{"compound": "MoCoB2", "space_group": "Pnma", "method": "SevenNet-l3i5 (machine-learned potential)", "formation energy per atom [eV atom⁻¹]": -0.4}
{"compound": "PoSe2", "space_group": "C2/m", "method": "r2SCAN+D3(BJ)", "formation energy per atom [eV atom⁻¹]": -0.1}
{"compound": "MgZn7S8", "space_group": "I-42m", "method": "LDA", "remark": "doubtful: it includes the strain energy of another functional's geometry", "formation energy per atom [eV atom⁻¹]": -0.9}
{"compound": "TiMo3", "space_group": "Immm", "method": "PET-OMat-S (machine-learned potential)", "formation energy per atom [eV atom⁻¹]": -0.1}
{"compound": "BaAl2GeO6", "space_group": "R-3", "method": "RPA@r2SCAN", "formation energy per atom [eV atom⁻¹]": -2.9}
{"compound": "Ca2MgAuN", "space_group": "P4/mmm", "method": "HSE06", "formation energy per atom [eV atom⁻¹]": -0.6}
{"compound": "TiNbCo5Al", "space_group": "Pmm2", "method": "PET-OMat-S (machine-learned potential)", "formation energy per atom [eV atom⁻¹]": -0.3}
{"compound": "SnNi3Au3In3", "space_group": "P3m1", "method": "PBEsol", "formation energy per atom [eV atom⁻¹]": 0.0}